Simulation summary

* Rb2CuBi in Cmcm: DFT (PBEsol) theoretical band gap 0.70 eV
* tetragonal silver gallium iodide (AgGaI4) in No. 82, under an applied pressure of 3 GPa: HISS theoretical band gap 3.31 eV
* monoclinic Sc4HfTiIr6 intermetallic in No. 12, under biaxial strain of -0.5% in the (100) plane: HSEsol theoretical band gap 0.00 eV
* tetragonal cadmium arsenide (CdAs2) in No. 98: DFT (PBEsol) theoretical band gap 0.26 eV [expt.: band gap 1.0 eV (tetragonal)]
* cubic TiIrCdAl intermetallic in No. 216: HSE06 hybrid DFT theoretical band gap 0.65 eV
* hexagonal rubidium cadmium chloride (RbCdCl3) in No. 194: DD-r2SCANH theoretical band gap 6.88 eV
* rhombohedral calcium yttrium tin oxide (CaY2SnO6) in No. 146: MGGAC theoretical band gap 4.61 eV
* monoclinic yttrium indium scandium oxide (Y2InSc3O6) in No. 12: HSE06 hybrid DFT theoretical band gap 0.00 eV